Computed values

* MoSe2 (0001) [P6_3/mmc]/CuInSe2 (101) [I-42d] interface: r2SCAN+rVV10 with HSE06 band edges Ev(film) - Ev(substrate) 0.278 eV, Ec(film) - Ec(substrate) 0.937 eV
* SnS2 (0001) [P-3m1]/Rb2O (111) [Fm-3m] interface: r2SCAN+rVV10 with HSE06 band edges Ev(film) - Ev(substrate) -1.34 eV, Ec(film) - Ec(substrate) -1.81 eV
* AgInTe2 (110) [I-42d]/Si (110) [Fd-3m] interface: r2SCAN+rVV10 with HSE06 band edges Ev(film) - Ev(substrate) -0.286 eV, Ec(film) - Ec(substrate) -0.604 eV
* ZnCl2 (010) [Pna2_1]/MgF2 (110) [P4_2/mnm] interface: r2SCAN+rVV10 with HSE06 band edges Ev(film) - Ev(substrate) 2.71 eV, Ec(film) - Ec(substrate) -1.35 eV
* Fm-3m HfO2(111) on P63/mmc SrIn2P2(0001): r2SCAN+rVV10 with HSE06 band edges Ev(film) - Ev(substrate) -3.36 eV, Ec(film) - Ec(substrate) 1.07 eV
* SiC2N4 (100) [Pn-3m]/BaZrO3 (100) [Pm-3m] interface: r2SCAN+rVV10 with HSE06 band edges Ev(film) - Ev(substrate) 0.561 eV, Ec(film) - Ec(substrate) 1.44 eV
* MgI2 (0001) [P-3m1]/BaSnO3 (100) [Pm-3m] interface: r2SCAN+rVV10 with HSE06 band edges Ev(film) - Ev(substrate) -0.0899 eV, Ec(film) - Ec(substrate) 1.46 eV
* ScVO4 (100) [I4_1/amd]/InSiTe3 (0001) [P-31m] interface: r2SCAN+rVV10 with HSE06 band edges Ev(film) - Ev(substrate) -3.41 eV, Ec(film) - Ec(substrate) -0.140 eV
* P42/nmc ZrO2(100) on Fm-3m GeTe(110), fit 2: r2SCAN+rVV10 with HSE06 band edges Ev(film) - Ev(substrate) -3.99 eV, Ec(film) - Ec(substrate) 1.42 eV
* Fm-3m Rb2S(110) on I-42d CuGaSe2(110): r2SCAN+rVV10 with HSE06 band edges Ev(film) - Ev(substrate) -0.690 eV, Ec(film) - Ec(substrate) 0.906 eV
* Al2O3 (0001) [R-3c]/MoS2 (0001) [P6_3/mmc] interface: r2SCAN+rVV10 with HSE06 band edges Ev(film) - Ev(substrate) -1.67 eV, Ec(film) - Ec(substrate) 5.08 eV
* Cs2HgO2 (001) [I4/mmm]/ScN (100) [Fm-3m] interface: r2SCAN+rVV10 with HSE06 band edges Ev(film) - Ev(substrate) -2.78 eV, Ec(film) - Ec(substrate) -0.292 eV
* ZnAs2 (100) [P2_1/c]/Cu2ZnSnS4 (001) [I-4] interface: r2SCAN+rVV10 with HSE06 band edges Ev(film) - Ev(substrate) 0.471 eV, Ec(film) - Ec(substrate) 0.0212 eV
* InGaO3 (0001) [P6_3/mmc]/Si3Ge (110) [P-4m2] [diamond structure (100)] interface: r2SCAN+rVV10 with HSE06 band edges Ev(film) - Ev(substrate) -3.79 eV, Ec(film) - Ec(substrate) -1.32 eV
* I4/mmm Ca4P2O(101) on F-43m InP(100), fit 2: r2SCAN+rVV10 with HSE06 band edges Ev(film) - Ev(substrate) 0.170 eV, Ec(film) - Ec(substrate) 0.824 eV
* LiCl (100) [Fm-3m]/BN (0001) [P6_3/mmc] interface: r2SCAN+rVV10 with HSE06 band edges Ev(film) - Ev(substrate) -1.21 eV, Ec(film) - Ec(substrate) 1.16 eV